{"compound": "isolated Mo adatom on the single-layer Co0.75Mo0.25/Co(0001) surface alloy", "method": "RPBE", "remark": "the added element's arrangement is assumed", "nearest-neighbor Co distance at the saddle point of the minimum-barrier hop [Å]": 2.20, "hTS of the easiest hop (zero at the clean surface's outermost atom) [Å]": 1.74, "atoms-in-molecules (AIM) charge at the saddle point of the minimum-barrier hop [e]": 0.24, "abs(ms) of the adatom from Hirshfeld partitioning, saddle point of the lowest-barrier hop [μB]": 0.12}